crystal & symmetry & functional & E$_f$ [eV per atom] \\
\hline
CaInF5 & C2/c & r2SCAN meta-GGA & -3.40 \\
Zn$_3$N$_4$Se & Pmn2$_1$, No. 31 & r2SCAN meta-GGA & 0.14 \\
Y$_2$Dy$_3$Se$_7$ & C2/m, No. 12 & r2SCAN meta-GGA & -2.17 \\
Cd2GeSiP4 & I-4 & r2SCAN meta-GGA & -0.23 \\
Pt7Ag4 & R-3m & r2SCAN meta-GGA & -0.05 \\
Sr2SeS & R-3m & r2SCAN meta-GGA & -2.41 \\
CeLiO$_2$ & P2$_1$/c, No. 14 & r2SCAN meta-GGA & -3.02 \\
HfCuKS$_3$ & Cmcm, No. 63 & HSE06 hybrid DFT & -1.43 \\
Mn$_3$Li$_{24}$GeCl$_{32}$ & I4/mmm, No. 139 & r2SCAN+U & -1.93 \\
SnCs$_2$Te$_4$ & Pnma, No. 62 & r2SCAN+rVV10 & -0.78 \\
In$_5$NiGd & P4/mmm, No. 123 & r2SCAN meta-GGA & -0.39 \\
Mg$_4$NiO$_6$H$_2$ & P-3m1, No. 164 & r2SCAN+U+rVV10 & -2.32 \\
MoTi$_2$B$_6$ & P6/mmm, No. 191 & r2SCAN meta-GGA & -0.86 \\
GaAgLi & P6$_3$/mmc, No. 194 & r2SCAN meta-GGA & -0.20 \\
Y$_3$C & Immm, No. 71 & r2SCAN+rVV10 & -0.27 \\
CaSrSi & Pnma, No. 62 & r2SCAN+rVV10 & -0.56 \\